Computed values

According to HSE06, the (010) surface of W2GeSi3 [P21/m] (9.1 Å film) (remark: doubtful: it includes the strain energy of another functional's geometry) has an E_surf of 2.4 J m⁻².

According to SevenNet-0 (machine-learned potential), LuAlH₆ [Fm3̄m] has a Poisson's ratio from the Hill-averaged bulk and shear moduli of 0.307, a longitudinal wave speed c_L in a polycrystal of 5.052 km/s, an isotropic aggregate V_S of 2.666 km/s and a Θ_D (elastic) of 373.5 K.

At the vdW-DF2 level, the (010) AuAg₅Zn₆ surface [Cmmm] (d_slab = 13.1 Å) shows a DOS near E_F (about ±0.2 eV) of 0.314 states/eV per atom.

According to SevenNet-0 (machine-learned potential), Y₅CS₅ [C2/m] has a G_Hill of 39.24 GPa, an E_VRH of 100.4 GPa, a Poisson's ratio from the Hill-averaged bulk and shear moduli of 0.279, a longitudinal wave speed c_L in a polycrystal of 5.528 km/s, an isotropic aggregate V_S of 3.060 km/s and a Θ_D (elastic) of 361.0 K.

At the rVV10 level, RuTlOCl4 [C2/m] shows a DOS near E_F (about ±0.2 eV) of 0.449 states/eV per atom, a G_Hill of 22.24 GPa, an E_VRH of 55.96 GPa and a Poisson's ratio from the Hill-averaged bulk and shear moduli of 0.258.

According to r2SCANh, a neutral O vacancy in K2FeO6I [Fm-3m] (40-atom cell) (remark: not the ground state) has a theoretical largest energy gap near the Fermi level of 1.030 eV, a theoretical gap between the highest occupied and lowest unoccupied levels of 1.030 eV, a total magnetization of the cell of 20 Bohr magnetons and a largest local magnetic moment (spin contribution) of 4.141 Bohr magnetons.

At the PBEsol level, the (001) Ir₄InSe₈ surface [F4̄3m] (d_slab = 15.9 Å) shows a DOS near E_F (about ±0.2 eV) of 0.475 states/eV per atom.

At the PBEsol level, a neutral calcium-on-lanthanum antisite (site 1 of 2) in CaLa₄Ag₅ [P4/mmm] (supercell of 40 atoms) shows a DOS near E_F (about ±0.4 eV) of 0.938 states/eV per atom.

At the MS-PBEl level, the (001) WCr surface [P4/nmm] (d_slab = 6.0 Å) shows a work function of 4.3 eV.

According to PBEsol+D3, the (11-20) surface of RbCaCl3 [R3c] (11.3 Å film) has an ionization energy of 6.7 eV.

At the r2SCAN+SOC level, a neutral vacant tantalum site (6-fold site) in Ta₅MoN₆ [P31m] (36-atom supercell, referenced to the pure elements) (remark: doubtful: it includes the strain energy of another functional's geometry) shows an E_form of 1.9 eV.

At the HSE06 level, the (101) La₂Cu₂Ga surface [P4/mbm] (d_slab = 5.2 Å) (remark: doubtful) shows a DOS near E_F (about ±0.2 eV) of 0.561 states/eV per atom.

According to vdW-DF-cx, Ag substituting for Hf (13-fold site) in Hf5Te4 [I4/m] (1 in 15) (remark: doubtful: it includes the strain energy of another functional's geometry) has a substitution energy of 1.6 eV.

At the LDA level, FeIrPt₆ [I4/mmm] shows a DOS near E_F (about ±0.2 eV) of 0.901 states/eV per atom, a spin polarization near the Fermi level of 6.08 % and a largest local magnetic moment (spin contribution) of 3.139 Bohr magnetons.

At the HSE06 level, MnSb2 [Pa-3] shows a theoretical band gap of 0.0 eV.

According to PBEsol, the (001) cobalt phosphoselenide surface [P2₁3] (d_slab = 8.3 Å) has an ionization energy of 4.9 eV.

At the vdW-DF3-opt2 level, the (101̄0) Y₃Ni₂CuAl₃ surface [P6̄2m] (d_slab = 12.1 Å) (remark: doubtful: it includes the strain energy of another functional's geometry) shows an E_surf of 1.7 J m⁻².

According to HSE06, HfZr2Cu [P4/mmm] has a DOS near E_F (about ±0.4 eV) of 0.676 states/eV per atom.

According to r2SCAN, Cu4Zn2SiGeS8 [Amm2] has an E_f of -0.6 eV/atom.

According to SevenNet-0 (machine-learned potential), YFeF6 [C2/m] has a lowest optical phonon frequency at Γ (imaginary shown as negative) of 66.38 cm⁻¹.

According to r2SCAN, BaCoP₂O₇ [P1̄] has a largest local magnetic moment (spin contribution) of 2.623 Bohr magnetons.

At the SG4 level, the (100) surface of SrCuSF [P4/nmm] (13.6 Å film) (remark: doubtful: it includes the strain energy of another functional's geometry) shows an E_surf of 0.6 J m⁻².

According to HSE06, P substituting for S (site 2 of 4) in a sheet of Hf4ZrS8Te2 (1 in 24) has a theoretical largest energy gap near the Fermi level of 0.507 eV and a theoretical gap between the highest occupied and lowest unoccupied levels of 0.000 eV.

At the HSE12s level, the (110) MoCu₅ surface [P4/mmm] (d_slab = 3.6 Å) shows a DOS near E_F (about ±0.2 eV) of 0.422 states/eV per atom.